r2SCAN shifted to the HSE06 gap run on BaO2 (space group Pnma) finished: refractive index along the a axis at 589 nm = 1.89, b-axis refractive index at 589 nm = 1.81, refractive index nc at 589 nm = 1.91 [experimental value: BaO2 (I4/mmm): refractive index 1.85 (at 589 nm, greatest principal value)]
r2SCAN meta-GGA run on Sr3Pt4As4 (space group Immm) finished: free-carrier plasma frequency = 3.45 eV, root mean square (RMS) electron velocity on the Fermi surface = 6.02 ×10⁵ m/s, ρλ = 26.7 ×10⁻¹⁶ Ω m², ħω_p,min = 2.41 eV, largest intraband plasma frequency = 4.34 eV, figure of merit ρλ along the optimal transport axis = 19.0 ×10⁻¹⁶ Ω m²
r2SCAN meta-GGA run on CsPdAlF6 (space group Pnma) finished: largest local spin moment inside an integration sphere = 1.41 μ_B, average spin splitting within 1 eV below the valence band maximum = 0.003 eV, mean spin-splitting energy over the first 1 eV of the unoccupied bands = 0.003 eV, relative energy of the lowest-lying non-altermagnetic spin structure (lowest altermagnet taken as zero) = 0.2 meV per magnetic atom
r2SCAN meta-GGA run on CeRh3B (space group Pm-3m) finished: interband imaginary permittivity ε″ at 3 eV = 25, interband imaginary permittivity ε″ at 5 eV = 12